r2SCAN run on monoclinic Cd2ZnTe2Se in Cm, monoclinic finished: density ρ = 5.64 g cm⁻³, formation energy with respect to competing phases = 31 meV/atom, crystal binding energy relative to isolated atoms = 2.41 eV per atom
G₀W₀@r2SCAN run on orthorhombic Hf2O in Pnnm, orthorhombic finished: G0W0 quasiparticle lifetime of electrons 2 eV above the Fermi level = 7.7 fs, inelastic mean free path of electrons at 2 eV from one-shot GW = 3.6 nm, inelastic mean free path of electrons at 5 eV from one-shot GW = 0.7 nm, G0W0 quasiparticle lifetime of holes 2 eV below the Fermi level = 3.5 fs, G0W0 hole inelastic mean free path at 2 eV = 1.0 nm